Computed values

Crystal  Theory  Remark  Calculated smallest direct gap [eV]  experiment
cinnabar-type HgTe  GW (G0W0@PBE)  doubtful: the result may have an error that comes from the set-up or the analysis  1.217  HgTe (F-43m): band gap 0.0 eV (300 K)